DFT results

We ran DFT-HSE06 on Be<sub>4</sub>CdTe<sub>5</sub> in I-4m2 (uniaxial strain ε = -0.8% along [001]) and found that its volume is 24.5 Å³ per atom.

When CaCu<sub>2</sub>Ge<sub>2</sub> in I4/mmm is calculated with LAK, the volume is 17.9 Å³ per atom.